compound, case, method, remark, result
"dried non-crystalline SiO2 with strained, surface-exposed Si and free OH at an areal density of 1.4 nm⁻²", "C atom (in C8H24N4Ta; bonded to 3 H and N; one of 8 alike) of reacted Ta(NMe2)5 (split into C8H24N4Ta (on O) and C2H6N (on Si)), θ = 0.69 nm⁻²", PBEsol ΔSCF on r²SCAN+rVV10 geometries, "its lab check passed, but had no case like this; one small patch, and a learned potential made the glass; the surface is metastable, as it has a lower form; other products may be lower", "core-level C 1s binding energy (from the vacuum level of the adsorbate-free surface, calibrated to one measured line) 290.81 eV"
"Si(100)-(2×1), with one H on each dimer atom", "C atom (in C3H6O2; bonded to 3 H and C) of reacted EtCOOH (inserted into a surface Si-Si bond), coverage 0.85 per nm²", PBEsol ΔSCF on r²SCAN+rVV10 geometries, other products may be lower, "core-level C 1s binding energy (from the vacuum level of the adsorbate-free surface, calibrated to one measured line) 289.97 eV"
clean (110) surface of molybdenum, "C atom (bonded to H and 2 C) of intact adsorbed Pt(MeCp)Me3, θ = 0.89 nm⁻²", r²SCAN ΔSCF on r²SCAN+rVV10 geometries, "its lab check passed, but had no case like this; partly dissociated, with a bond stretched by over 18%", "core-level C 1s binding energy (from the Fermi level, calibrated to one measured line) 283.72 eV"
bare (110) face of RuAl, "C atom (bonded to 2 H, N and C; C-N 1.43 Å, C-C 1.51 Å) of intact adsorbed SiH3(NEt2), θ = 1.00 nm⁻²", PBEsol ΔSCF on r²SCAN+rVV10 geometries, "its lab check passed, but had no case like this; at best metastable, as a reacted form is lower", "core-level C 1s binding energy (from the Fermi level, calibrated to one measured line) 285.37 eV"
"Ir(111), with a quarter layer of O in fcc hollows (2×2)", "C atom (bonded to H, 2 C and Ru, and to Ir of the surface) of intact adsorbed Ru(EtCp)2, coverage 0.98 per nm²", r²SCAN ΔSCF on r²SCAN+rVV10 geometries, "its lab check passed, but had no case like this; partly dissociated, with a bond stretched by over 18%", "core-level C 1s binding energy (from the Fermi level, calibrated to one measured line) 284.89 eV"
bare C54-TiSi2(001), "C atom (bonded to 3 H and C) of intact adsorbed EtSH, coverage 0.64 per nm²", PBEsol ΔSCF on r²SCAN+rVV10 geometries, "its lab check passed, but had no case like this; the thin slab distorts; the surface is metastable, as it has a lower form; the hole is probably overscreened in this small cell; a charge-transfer final state, so the main line may lie higher", "core-level C 1s binding energy (from the Fermi level, calibrated to one measured line) 286.16 eV"
monoclinic HfO2(-111) hydroxylated to 2.3 bridged and 2.3 terminal OH groups/nm², "C atom (in C9H17HfN2O3; bonded to H, 2 C and Hf; C-C 1.42 to 1.52 Å, C-Hf 2.43 Å; one of 2 alike) of the adsorbed product of the step O-Hf(C5H5)(NMe2)2* + O3 → O-Hf(NMe2)2(C5H5O3)* (earlier: HfCp(NMe2)3 binds at O-H and loses NMe2 as HNMe2), θ = 0.76 nm⁻²", PBEsol ΔSCF on r²SCAN+rVV10 geometries, "its lab check passed, but had no case like this; the product may have lower forms", "core-level C 1s binding energy (from the vacuum level of the adsorbate-free surface, calibrated to one measured line) 288.86 eV"
bare (100) face of TiN, "C atom (bonded to 3 H and S) of intact adsorbed MeSO3H, θ = 0.86 nm⁻²", PBEsol ΔSCF on r²SCAN+rVV10 geometries, "its lab check passed, but had no case like this; at best metastable, as a reacted form is lower", "core-level C 1s binding energy (from the Fermi level, calibrated to one measured line) 287.26 eV"